The (100) surface of BeZnSnGeP4 in I-4 (10.8 Å film) was studied in r2SCAN meta-GGA (remark: doubtful: it includes the strain energy of another functional's geometry), where its surface energy equals 1.14 J/m2.